Calculated properties

[r2SCAN molecular dynamics] H-terminated Si(100)-(2×1) (initially one H per dimer atom) with 3.4 H atoms per nm² replaced by Br, recoil ejection of Br from the surface, outermost Br atom with 1 Br-Si bond to the surface, 5.018 eV recoil along the outward surface normal, 1.18 nm² cell, 0 K, single trajectory: atomic-sphere magnetic moment of the Br at t = 16.19 fs = 0.00 μ_B, atomic-sphere magnetic moment of the Br at t = 31.59 fs = 0.00 μ_B, atomic-sphere magnetic moment of the Br at t = 53.59 fs = 0.00 μ_B, atomic-sphere magnetic moment of the Br at t = 77.79 fs = 0.00 μ_B, atomic-sphere magnetic moment of the Br at t = 110.79 fs = 0.44 μ_B
[r2SCAN molecular dynamics] initially adsorbate-free Cu(111) slab with Br added at an areal density of 1.5 nm⁻², recoil ejection of Br from the surface, individual trajectory of bromine recoiling perpendicularly outward from the very top of the slab, initial kinetic energy 3.488 eV, 3 Br–Cu bonds to the surface, 0 K, 0.66 nm² cell: atomic-sphere magnetic moment of the Br at t = 21.04 fs = 0.00 μ_B, atomic-sphere magnetic moment of the Br at t = 39.23 fs = 0.00 μ_B, atomic-sphere magnetic moment of the Br at t = 65.46 fs = 0.00 μ_B, atomic-sphere magnetic moment of the Br at t = 92.57 fs = 0.00 μ_B, atomic-sphere magnetic moment of the Br at t = 134.42 fs = 0.35 μ_B